Computed values

Formula, Symmetry, Method, Result
monoclinic Tl2OsI2Br4, C2/m, r²SCAN+rVV10, density of states effective mass for electrons 1.6 m0; effective density of states for electrons at T = 300 K 4.9e+19 cm^-3; separation between the lowest conduction band and the next one of the same spin 0.18 eV; hole effective mass mp* 2.1 m0; valence-band density-of-states effective mass 3.0 m0; VB effective density of states at 300 K 1.3e+20 cm^-3
monoclinic Cs4CuAuP2, C2/m, r²SCAN+rVV10, density of states effective mass for electrons 0.65 m0; effective density of states for electrons at T = 300 K 1.3e+19 cm^-3; energy separation to the next conduction band 0.85 eV; hole effective mass mp* 1.2 m0; valence-band density-of-states effective mass 1.3 m0; VB effective density of states at 300 K 3.7e+19 cm^-3
Rb2CaCd2S4, C2/m, r²SCAN+rVV10, density of states effective mass for electrons 0.30 m0; effective density of states for electrons at T = 300 K 4.2e+18 cm^-3; energy separation to the next conduction band 1.18 eV; hole effective mass mp* 1.1 m0; valence-band density-of-states effective mass 2.3 m0; VB effective density of states at 300 K 8.9e+19 cm^-3
monoclinic K2PmPuTe4, P2/m, r²SCAN+rVV10, density of states effective mass for electrons 10 m0; effective density of states for electrons at T = 300 K 8.3e+20 cm^-3; separation between the lowest conduction band and the next one of the same spin 0.02 eV; hole effective mass mp* 0.61 m0; valence-band density-of-states effective mass 0.76 m0; VB effective density of states at 300 K 1.7e+19 cm^-3
rhombohedral Ni5O8, R-3m, r²SCAN+U, density of states effective mass for electrons 1.9 m0; effective density of states for electrons at T = 300 K 6.7e+19 cm^-3; separation between the lowest conduction band and the next one of the same spin 0.15 eV; opposite-spin CB edge relative to the overall CB minimum 0.02 eV; hole effective mass mp* 2.0 m0; valence-band density-of-states effective mass 2.8 m0
triclinic Fe2O(SO4)2·7H2O, P-1, r²SCAN+U+rVV10, density of states effective mass for electrons 12 m0; effective density of states for electrons at T = 300 K 1e+21 cm^-3; separation between the lowest conduction band and the next one of the same spin 0.07 eV; opposite-spin CB edge relative to the overall CB minimum 0.15 eV; hole effective mass mp* 10 m0; valence-band density-of-states effective mass 4.9 m0
Sr5Co2N4, P4/ncc, DFT-r2SCAN, density of states effective mass for electrons 2.1 m0; effective density of states for electrons at T = 300 K 7.5e+19 cm^-3; separation between the lowest conduction band and the next one of the same spin 0.00 eV; hole effective mass mp* 50 m0; valence-band density-of-states effective mass 16 m0; VB effective density of states at 300 K 1.6e+21 cm^-3
trigonal Cs3AgCo2Br8, P-3m1, r²SCAN+U+rVV10, density of states effective mass for electrons 3.7 m0; effective density of states for electrons at T = 300 K 1.8e+20 cm^-3; separation between the lowest conduction band and the next one of the same spin 0.11 eV; hole effective mass mp* 2.1 m0; valence-band density-of-states effective mass 3.8 m0; VB effective density of states at 300 K 1.9e+20 cm^-3
FrRbAs3, Fmmm, r²SCAN+rVV10, density of states effective mass for electrons 0.96 m0; effective density of states for electrons at T = 300 K 2.4e+19 cm^-3; energy separation to the next conduction band 0.17 eV; hole effective mass mp* 0.62 m0; valence-band density-of-states effective mass 0.64 m0; VB effective density of states at 300 K 1.3e+19 cm^-3
tetragonal Rb2TlMn2F7, I4/mmm, r²SCAN+U, density of states effective mass for electrons 2.7 m0; effective density of states for electrons at T = 300 K 1.1e+20 cm^-3; separation between the lowest conduction band and the next one of the same spin 0.00 eV; hole effective mass mp* 42 m0; valence-band density-of-states effective mass 29 m0; VB effective density of states at 300 K 3.9e+21 cm^-3
La3FeWO6S3, P63/m, DFT-r2SCAN, density of states effective mass for electrons 12 m0; effective density of states for electrons at T = 300 K 1e+21 cm^-3; separation between the lowest conduction band and the next one of the same spin 0.00 eV; hole effective mass mp* 3.3 m0; valence-band density-of-states effective mass 8.5 m0; VB effective density of states at 300 K 6.2e+20 cm^-3
Y3SbO7, P-1, DFT-r2SCAN, density of states effective mass for electrons 0.64 m0; effective density of states for electrons at T = 300 K 1.3e+19 cm^-3; energy separation to the next conduction band 1.31 eV; hole effective mass mp* 4.0 m0; valence-band density-of-states effective mass 8.0 m0; VB effective density of states at 300 K 5.6e+20 cm^-3
AgAsOSe, P21, DFT-r2SCAN, density of states effective mass for electrons 0.73 m0; effective density of states for electrons at T = 300 K 1.6e+19 cm^-3; energy separation to the next conduction band 0.05 eV; hole effective mass mp* 1.4 m0; valence-band density-of-states effective mass 2.0 m0; VB effective density of states at 300 K 7.3e+19 cm^-3
cubic Hf3SiO8, P-43m, DFT-r2SCAN, density of states effective mass for electrons 3.4 m0; effective density of states for electrons at T = 300 K 1.6e+20 cm^-3; energy separation to the next conduction band 0.00 eV; hole effective mass mp* 5.5 m0; valence-band density-of-states effective mass 22 m0; VB effective density of states at 300 K 2.7e+21 cm^-3
cubic K2YIO6, Fm-3m, DFT-r2SCAN, density of states effective mass for electrons 1.2 m0; effective density of states for electrons at T = 300 K 3.2e+19 cm^-3; energy separation to the next conduction band 3.25 eV; hole effective mass mp* 2.4 m0; valence-band density-of-states effective mass 9.1 m0; VB effective density of states at 300 K 6.9e+20 cm^-3
orthorhombic K2CdZnAs2, Ibam, r²SCAN+rVV10, density of states effective mass for electrons 0.41 m0; effective density of states for electrons at T = 300 K 6.5e+18 cm^-3; energy separation to the next conduction band 0.16 eV; hole effective mass mp* 0.59 m0; valence-band density-of-states effective mass 1.6 m0; VB effective density of states at 300 K 5e+19 cm^-3
tetragonal Rb2UO4 (rubidium monouranate), I4/mmm, DFT-r2SCAN, density of states effective mass for electrons 39 m0; effective density of states for electrons at T = 300 K 6.2e+21 cm^-3; energy separation to the next conduction band 0.09 eV; hole effective mass mp* 3.2 m0; valence-band density-of-states effective mass 3.0 m0; VB effective density of states at 300 K 1.3e+20 cm^-3
monoclinic K3Bi2NpS6, C2/m, r²SCAN+rVV10, density of states effective mass for electrons 1.5 m0; effective density of states for electrons at T = 300 K 4.8e+19 cm^-3; separation between the lowest conduction band and the next one of the same spin 0.43 eV; hole effective mass mp* 43 m0; valence-band density-of-states effective mass 12 m0; VB effective density of states at 300 K 1e+21 cm^-3
monoclinic C6H8CdI2N4, C2/c, r²SCAN+rVV10, density of states effective mass for electrons 4.5 m0; effective density of states for electrons at T = 300 K 2.4e+20 cm^-3; energy separation to the next conduction band 0.00 eV; hole effective mass mp* 0.94 m0; valence-band density-of-states effective mass 3.5 m0; VB effective density of states at 300 K 1.6e+20 cm^-3
rhombohedral Mn3PdO8, R-3m, r²SCAN+U+rVV10, density of states effective mass for electrons 2.9 m0; effective density of states for electrons at T = 300 K 1.2e+20 cm^-3; separation between the lowest conduction band and the next one of the same spin 0.07 eV; opposite-spin CB edge relative to the overall CB minimum 0.00 eV; hole effective mass mp* 3.9 m0; valence-band density-of-states effective mass 8.1 m0
monoclinic Cd(VO)2(PO4)2, P2_1/c, r²SCAN+U, density of states effective mass for electrons 14 m0; effective density of states for electrons at T = 300 K 1.3e+21 cm^-3; separation between the lowest conduction band and the next one of the same spin 0.00 eV; opposite-spin CB edge relative to the overall CB minimum 0.74 eV; hole effective mass mp* 6.8 m0; valence-band density-of-states effective mass 7.4 m0
NiAl2Br8, C2/c, r²SCAN+U+rVV10, density of states effective mass for electrons 16 m0; effective density of states for electrons at T = 300 K 1.6e+21 cm^-3; separation between the lowest conduction band and the next one of the same spin 0.00 eV; hole effective mass mp* 5.7 m0; valence-band density-of-states effective mass 5.8 m0; VB effective density of states at 300 K 3.5e+20 cm^-3
KCaBeF5, C2/c, DFT-r2SCAN, density of states effective mass for electrons 0.63 m0; effective density of states for electrons at T = 300 K 1.2e+19 cm^-3; energy separation to the next conduction band 1.93 eV; hole effective mass mp* 19 m0; valence-band density-of-states effective mass 29 m0; VB effective density of states at 300 K 3.8e+21 cm^-3
monoclinic FeTaO4 (iron orthotantalate), P2/c, r²SCAN+U, density of states effective mass for electrons 16 m0; effective density of states for electrons at T = 300 K 1.6e+21 cm^-3; separation between the lowest conduction band and the next one of the same spin 0.00 eV; hole effective mass mp* 2.3 m0; valence-band density-of-states effective mass 4.2 m0; VB effective density of states at 300 K 2.1e+20 cm^-3
orthorhombic Ag(NH3)2F·2NH3, Pnna, r²SCAN+rVV10, density of states effective mass for electrons 0.75 m0; effective density of states for electrons at T = 300 K 1.6e+19 cm^-3; energy separation to the next conduction band 0.54 eV; hole effective mass mp* 1.4 m0; valence-band density-of-states effective mass 5.1 m0; VB effective density of states at 300 K 2.9e+20 cm^-3
triclinic Sr4MnN4, P-1, DFT-r2SCAN, density of states effective mass for electrons 2.2 m0; effective density of states for electrons at T = 300 K 8.3e+19 cm^-3; separation between the lowest conduction band and the next one of the same spin 0.28 eV; hole effective mass mp* 2.4 m0; valence-band density-of-states effective mass 3.0 m0; VB effective density of states at 300 K 1.3e+20 cm^-3
orthorhombic Ce2CuScS5, Cmc2_1, DFT-r2SCAN, density of states effective mass for electrons 1.2 m0; effective density of states for electrons at T = 300 K 3.3e+19 cm^-3; separation between the lowest conduction band and the next one of the same spin 0.31 eV; opposite-spin CB edge relative to the overall CB minimum 0.04 eV; hole effective mass mp* 13 m0; valence-band density-of-states effective mass 6.4 m0
SrYAgBr6, P-31c, r²SCAN+rVV10, density of states effective mass for electrons 6.4 m0; effective density of states for electrons at T = 300 K 4e+20 cm^-3; energy separation to the next conduction band 0.00 eV; hole effective mass mp* 8.0 m0; valence-band density-of-states effective mass 7.5 m0; VB effective density of states at 300 K 5.1e+20 cm^-3
tetragonal CaSe2, I4/mcm, DFT-r2SCAN, density of states effective mass for electrons 2.2 m0; effective density of states for electrons at T = 300 K 8e+19 cm^-3; energy separation to the next conduction band 0.62 eV; hole effective mass mp* 0.43 m0; valence-band density-of-states effective mass 0.54 m0; VB effective density of states at 300 K 9.9e+18 cm^-3
tetragonal LiAgInF6, P4_2nm, DFT-r2SCAN, density of states effective mass for electrons 15 m0; effective density of states for electrons at T = 300 K 1.4e+21 cm^-3; separation between the lowest conduction band and the next one of the same spin 0.00 eV; valence-band density-of-states effective mass 31 m0; VB effective density of states at 300 K 4.3e+21 cm^-3; energy separation to the next valence band of the same spin 0.00 eV
cubic Fr2RbYbF6, Fm-3m, DFT-r2SCAN, density of states effective mass for electrons 23 m0; effective density of states for electrons at T = 300 K 2.8e+21 cm^-3; separation between the lowest conduction band and the next one of the same spin 3.37 eV; opposite-spin CB edge relative to the overall CB minimum 3.39 eV; valence-band density-of-states effective mass 40 m0; VB effective density of states at 300 K 6.4e+21 cm^-3
rhombohedral Mg2TeSe, R3m, r²SCAN+rVV10, density of states effective mass for electrons 0.22 m0; effective density of states for electrons at T = 300 K 2.6e+18 cm^-3; energy separation to the next conduction band 1.82 eV; hole effective mass mp* 1.0 m0; valence-band density-of-states effective mass 2.7 m0; VB effective density of states at 300 K 1.1e+20 cm^-3